Computed values

## silver niobate (P4mm)
r2SCAN+rVV10 results
D_calc: 6.65 g/cm^3
decomposition energy ΔEd (compound minus competing phases): 27 meV atom⁻¹
cohesive energy (E_coh): 5.79 eV per atom
measured: AgNbO3 (phase not stated): density = 6.8 g/cm³ (theoretical (X-ray) density)

## NiTi2Mo14S31 (P1)
r2SCAN results
D_calc: 4.59 g/cm^3
decomposition energy ΔEd (compound minus competing phases): 92 meV atom⁻¹
cohesive energy (E_coh): 4.78 eV per atom
total density of states (TDOS) at EF: 0.14 per eV per atom

## Zn2Ga7As9 (Imm2)
r2SCAN results
D_calc: 5.28 g/cm^3
decomposition energy ΔEd (compound minus competing phases): 45 meV atom⁻¹
cohesive energy (E_coh): 3.06 eV per atom
total density of states (TDOS) at EF: 0.29 per eV per atom

## lead diselenite (C2/c)
r2SCAN+rVV10 results
D_calc: 5.55 g/cm^3
decomposition energy ΔEd (compound minus competing phases): 46 meV atom⁻¹
cohesive energy (E_coh): 3.83 eV per atom
measured: PbSe2O5 (monoclinic): density = 5.93 g/cm³ (X-ray diffraction)

## Ca3Ga3SbSi2O14 (P321)
r2SCAN results
D_calc: 4.27 g/cm^3
decomposition energy ΔEd (compound minus competing phases): -8 meV atom⁻¹
cohesive energy (E_coh): 5.55 eV per atom

## Al4PdPt (P4/mmm)
r2SCAN results
D_calc: 6.61 g/cm^3
decomposition energy ΔEd (compound minus competing phases): 25 meV atom⁻¹
cohesive energy (E_coh): 4.82 eV per atom
total density of states (TDOS) at EF: 0.37 per eV per atom

## Hf4N8Y3 (C2/m)
r2SCAN results
D_calc: 8.91 g/cm^3
cohesive energy (E_coh): 7.02 eV per atom
total density of states (TDOS) at EF: 0.145 per eV per atom

## RbGeCl3 (P21/m)
r2SCAN+rVV10 results
D_calc: 2.97 g/cm^3
decomposition energy ΔEd (compound minus competing phases): -28 meV atom⁻¹
cohesive energy (E_coh): 3.33 eV per atom

## Rh3SbTe2 (Cmcm)
r2SCAN+rVV10 results
D_calc: 9.75 g/cm^3
decomposition energy ΔEd (compound minus competing phases): 41 meV atom⁻¹
total density of states (TDOS) at EF: 0.51 per eV per atom

## Ba5OZn3 (P4/nmm)
r2SCAN+rVV10 results
D_calc: 5.13 g/cm^3
decomposition energy ΔEd (compound minus competing phases): 43 meV atom⁻¹
cohesive energy (E_coh): 2.83 eV per atom
total density of states (TDOS) at EF: 0.62 per eV per atom

## palladium selenate (C2/c)
r2SCAN+rVV10 results
D_calc: 4.92 g/cm^3
decomposition energy ΔEd (compound minus competing phases): 96 meV atom⁻¹
cohesive energy (E_coh): 3.67 eV per atom

## Na2BiSbSe4 (Imma)
r2SCAN+rVV10 results
D_calc: 5.58 g/cm^3
decomposition energy ΔEd (compound minus competing phases): 15 meV atom⁻¹
cohesive energy (E_coh): 3.09 eV per atom